Computed values

AlH3Cl_ads → AlH2Cl_ads + H_ads on aluminum-terminated RuAl(100) | rev-vdW-DF2 | transition-state Al–H bond length for the bond being broken: 3.84 Å | ν_imag of the transition state (magnitude, slab frozen): 100 cm⁻¹ | net Bader charge of the adsorbate at the transition state: -1.22 e | ΔZPE‡ (forward): -0.09 eV
In-Ga-Zn oxide (amorphous, 2:1:3 metal atomic ratio), In atom (bonded to 5 O; to 6 O without the defect; 2.55 Å from the defect) at an O vacancy holding one H (charge +1; as H on metal; the missing O was bonded to 1 In, 1 Ga and 2 Zn; nearest metals Ga at 1.8 Å, Zn at 2.0 Å, Zn at 2.4 Å, In at 2.6 Å and Zn at 3.5 Å) | r2SCAN meta-GGA (remark: such values missed their lab check, which had only other elements; a learned potential made the glass) | ¹¹⁵In NQCC (C_Q): 245 MHz | electric-field-gradient (EFG) asymmetry η: 0.67
Al-substituted m-phase Hf0.5Zr0.5O2 (P21/c) with an Al cation fraction of 6.25% and a compensating O-vacancy fraction of 1.56%, clamped to the polar phase's (111) plane at -1% biaxial strain, in its own lowest orientation, one quasi-random Hf15Zr15Al2O63 cell | DFT (PBEsol) (remark: not checked against measurements; the monoclinic phase is strongly distorted) | total energy relative to the ferroelectric orthorhombic (Pca2_1) film: -2.5 meV per formula unit
dissociation of adsorbed WCl5 into adsorbed WCl4 and Cl on W(110) | harmonic transition-state theory on RPBE//rev-vdW-DF2 (remark: it probably has a faster way to split) | log₁₀ of the forward rate constant kf (s⁻¹) at 200 °C: 11.4 | log₁₀ of the forward rate constant kf (s⁻¹) at 300 °C: 11.6 | log₁₀ of the forward rate constant kf (s⁻¹) at 400 °C: 11.8 | log10 of the backward rate constant in site⁻¹ s⁻¹ at 300 °C and unit coverages: 5.4 | log10 of the probability of reaction per surface impingement from the gas at 300 °C: 0.0
SiCl4_ads → SiCl3_ads + Cl_ads on silicon-terminated CoSi2(111) | optB88-vdW//rev-vdW-DF2 (remark: not checked against measurements) | surface reaction energy ΔE, each adsorbate in its own cell: -0.73 eV
aminated monoclinic-phase HfO2(001) whose surface holds 3.8 bridging NH2 and 3.8 bridging OH per nm², etch step HBr(g) → Br (on 1 Hf) + H (on 1 O) (HBr splitting its H-Br bond, starting over Hf and O), 1.06 nm² cell | r2SCAN+rVV10 (remark: not checked against measurements; the surface is metastable, as it has a lower form) | energy of the product relative to the separated reactants: -1.53 eV
amorphous InGaZnO4 with a low mass density of 5.24 g cm⁻³, Ga atom (bonded to 4 O; 3.65 Å from the defect) at interstitial H (charge +1; as a hydroxyl; nearest metals Zn at 2.4 Å, In at 2.6 Å, Zn at 2.6 Å, Zn at 2.8 Å and In at 2.9 Å) | LAK on r2SCAN geometries (remark: such values missed their lab check; a learned potential made the glass) | NQCC C_Q for Ga-71: 16.0 MHz
tellurium-doped HfO2 in the polar Pca2_1 phase, Te on 6.25% of cation sites, stress-free, one quasi-random Hf30Te2O64 cell, uniform polarization reversal with oxygen crossing the cation planes, through Pbcm | DFT (PBEsol) (remark: not checked against measurements) | polarisation switching barrier: 175.4 meV per formula unit | end-point energy difference of the switching path (final minus initial) at fixed dopant arrangement: 0.1 meV per formula unit | ½ΔP on switching, c-axis component: 71.1 μC cm⁻²
cyclic CH2CH2CH2CHCH adsorbed on the Co(0001) surface | rev-vdW-DF2 (remark: this method missed its lab check on binding energies) | adsorption Gibbs free energy ΔG_ads(T, p) at T = 200 °C and p = 10 Pa, harmonic approximation: 0.13 eV | adsorption Gibbs free energy ΔG_ads(T, p) at T = 300 °C and p = 10 Pa, harmonic approximation: 0.40 eV | adsorption Gibbs free energy ΔG_ads(T, p) at T = 400 °C and p = 10 Pa, harmonic approximation: 0.68 eV
the reaction CH3CH2CH2CH2* → CH3CH2CHCH2* + H* on Ru(10-11) | optB88-vdW//rev-vdW-DF2 (remark: not checked against measurements) | surface reaction energy ΔE, each adsorbate in its own cell: -0.45 eV
hydroxyl-covered hexagonal La2O3(0001) bearing 10.0 OH groups per square nanometer, O atom (in ClMoO2; bonded to Mo) of the adsorbed product of the step O-H* + MoO2Cl2 → O-MoO2Cl* + HCl, coverage 0.83 per nm² | PBEsol ΔSCF on r2SCAN+rVV10 geometries (remark: not checked against measurements; one of several forms of this termination; the surface is metastable, as it has a lower form; the product may have lower forms; a little less sure, as it converged slowly) | O 1s CLS vs. Mo-bonded O in gas-phase MoO2Cl2: -3.88 eV
gas-phase reaction GeH3I → GeH2 + HI | transition-state theory on PBE0-D3(BJ) (remark: not checked against measurements; the saddle lies below the separated products) | common logarithm of the unimolecular rate coefficient in the high-pressure limit (s⁻¹), 200 °C: -8.6 | common logarithm of the unimolecular rate coefficient in the high-pressure limit (s⁻¹), 300 °C: -4.2 | common logarithm of the unimolecular rate coefficient in the high-pressure limit (s⁻¹), 400 °C: -1.4
RhLa in Cmcm, orthorhombic, r2SCAN structure, axes a < c < b | LAK | Sharvin conductance per unit area through the (001) plane: 0.293 ×10¹⁵ S/m² | Sharvin conductance per unit area through the (100) plane: 0.253 ×10¹⁵ S/m² | Sharvin conductance per unit area through the (010) plane: 0.190 ×10¹⁵ S/m² | Sharvin conductance per unit area through the (110) plane: 0.249 ×10¹⁵ S/m² | Sharvin conductance per unit area through the (101) plane: 0.274 ×10¹⁵ S/m² | Sharvin conductance per unit area through the (011) plane: 0.291 ×10¹⁵ S/m²
α-AlF3(01-12) with an added AlF3 monomer, ligand transfer F* + AlCl(CH3)2 → CH3* + AlFCl(CH3), which hands CH3 to the added Al atom (originally bonded to 5 F; already with 2 CH3 in place of as many F), 1.92 nm² cell | RPBE//r2SCAN+rVV10 (remark: r2SCAN+rVV10 missed its lab check on barriers; a higher saddle may lie on the way; other bonds change too) | reverse barrier from the adsorbed products: 1.45 eV | Ea,overall (largest rise from any state to a later one, incl. desorption): 1.95 eV
monoclinic zirconia, oxygen-hydrogen pair (O_i–H_i), in its lowest form at each charge | HSE06 hybrid DFT (remark: not checked against measurements) | relaxation volume (charge state -1, electron reservoir at the VBM): 3.8 Å³ | relaxation volume for q = -1, EF at the CBM: 4.3 Å³ | formation energy shift per percent of tensile biaxial (001) strain, q = -1, at EF = EV: -36 meV/% | strain derivative of the defect formation energy under uniaxial tension along [100], charge state -1, Fermi level at the VBM: 4 meV/%
neutral P atom interacting with a neutral Sn atom in vacuum, lowest electronic state found, classical scattering by the repulsive part of the potential, P striking Sn at rest, by laboratory energy | scalar-relativistic r2SCAN (remark: not checked against measurements) | nuclear stopping power per unit atomic number density at 126 eV: 166 eV Å² | nuclear stopping power per unit atomic number density at 378 eV: 300 eV Å² | nuclear stopping power per unit atomic number density at 1261 eV: 526 eV Å² | nuclear stopping power per unit atomic number density at 3783 eV: 755 eV Å²